First-principles data

DFT (r2SCAN) gives Y₅ScAs₆ in C2/m an EF-referenced center of mass of the occupied As 4p partial DOS of -2.32 eV.
r²SCAN+rVV10 predicts that La₆GeS₅ in C2/m has an EF-referenced center of mass of the occupied Ge 4p partial DOS of -1.61 eV, a 3p-projected electron count per S site in the occupied bands of 4.5 and an EF-referenced center of mass of the occupied S 3p partial DOS of -4.50 eV.
DFT (r2SCAN) gives Sc₄Ti₂C₃S₃ in C2/c an EF-referenced center of mass of the occupied S 3p partial DOS of -4.52 eV.
DFT (r2SCAN) gives YScCu2As4 in P4mm an EF-referenced center of mass of the occupied As 4s partial DOS of -11.15 eV, a 4p-projected electron count per As site in the occupied bands of 3.8 and an EF-referenced center of mass of the occupied As 4p partial DOS of -3.42 eV.
r²SCAN+rVV10 predicts that Sn3AsTe2 in C2/c has an EF-referenced center of mass of the occupied As 4p partial DOS of -2.98 eV, a 5s-projected electron count per Te site in the occupied bands of 1.8, an EF-referenced center of mass of the occupied Te 5s partial DOS of -11.44 eV, a 5p-projected electron count per Te site in the occupied bands of 4.2 and an EF-referenced center of mass of the occupied Te 5p partial DOS of -3.03 eV.
r²SCAN+rVV10 predicts that La6SiTe5 in C2/m has an EF-referenced center of mass of the occupied Te 5s partial DOS of -12.07 eV, a 5p-projected electron count per Te site in the occupied bands of 4.4 and an EF-referenced center of mass of the occupied Te 5p partial DOS of -3.80 eV.
r²SCAN+rVV10 gives YbBi₂ in Cmcm an EF-referenced center of mass of the occupied Bi 6p partial DOS of -2.83 eV.
DFT (r2SCAN) gives LaIrP₂ in R-3m an EF-referenced center of mass of the occupied P 3p partial DOS of -4.14 eV.
r²SCAN+rVV10 predicts that In₅Te₆ in C2/m has an EF-referenced center of mass of the occupied Te 5p partial DOS of -2.98 eV.
r²SCAN+rVV10 predicts that CsIn₂Bi₂ in I4/mmm has an EF-referenced center of mass of the occupied Bi 6s partial DOS of -10.99 eV, a 6p-projected electron count per Bi site in the occupied bands of 3.5 and an EF-referenced center of mass of the occupied Bi 6p partial DOS of -2.65 eV.
DFT (r2SCAN) gives LaCo₂P₂ in P4/nmm an EF-referenced center of mass of the occupied P 3p partial DOS of -4.23 eV.
DFT (r2SCAN) gives CuSnP in P-6m2 an EF-referenced center of mass of the occupied P 3p partial DOS of -3.66 eV.
r²SCAN+rVV10 predicts that Y₆Sb₂AsTe₃ in C2/m has an EF-referenced center of mass of the occupied Te 5p partial DOS of -4.24 eV.
r²SCAN+rVV10 predicts that Y6CTe3Se2 in C2/m has an EF-referenced center of mass of the occupied Te 5p partial DOS of -3.98 eV, a 4p-projected electron count per Se site in the occupied bands of 4.6 and an EF-referenced center of mass of the occupied Se 4p partial DOS of -5.07 eV.
r²SCAN+rVV10 predicts that Ag₃ThI₂Br₆ in C2/m has an EF-referenced center of mass of the occupied I 5p partial DOS of -1.79 eV, a 4p-projected electron count per Br site in the occupied bands of 5.3 and an EF-referenced center of mass of the occupied Br 4p partial DOS of -2.58 eV.
r²SCAN+rVV10 gives Zn₂InSb₂ in I4/mmm an EF-referenced center of mass of the occupied Sb 5s partial DOS of -9.16 eV, a 5p-projected electron count per Sb site in the occupied bands of 3.9 and an EF-referenced center of mass of the occupied Sb 5p partial DOS of -2.79 eV.
DFT (r2SCAN) gives InIr₄Se₈ in F-43m an EF-referenced center of mass of the occupied Se 4p partial DOS of -3.56 eV.
r²SCAN+U+rVV10 predicts that KPb2MnBr8 in P2/m has an EF-referenced center of mass of the occupied Mn 3d partial DOS of -3.66 eV, a 4p-projected electron count per Br site in the occupied bands of 5.5 and an EF-referenced center of mass of the occupied Br 4p partial DOS of -1.65 eV.
r²SCAN+rVV10 gives LaTe₂ in Pma2 an EF-referenced center of mass of the occupied Te 5p partial DOS of -3.05 eV.
r²SCAN+rVV10 predicts that NbV₃Se₂S₆ in Pmm2 has an EF-referenced center of mass of the occupied S 3p partial DOS of -3.29 eV.
DFT (r2SCAN) gives Y₈PtP₃Se₄ in R-3m an EF-referenced center of mass of the occupied Se 4p partial DOS of -4.57 eV.
r²SCAN+rVV10 gives La4GeAsS2 in P2/m an EF-referenced center of mass of the occupied S 3p partial DOS of -4.23 eV.
DFT (r2SCAN) predicts that BaTiSeS₂ in C222₁ has an EF-referenced center of mass of the occupied S 3p partial DOS of -2.71 eV.
r²SCAN+rVV10 gives Y₆AsTe₂Se₃ in C2/m an EF-referenced center of mass of the occupied Te 5s partial DOS of -12.78 eV, a 5p-projected electron count per Te site in the occupied bands of 4.6, an EF-referenced center of mass of the occupied Te 5p partial DOS of -4.35 eV, a 4p-projected electron count per Se site in the occupied bands of 4.6 and an EF-referenced center of mass of the occupied Se 4p partial DOS of -5.19 eV.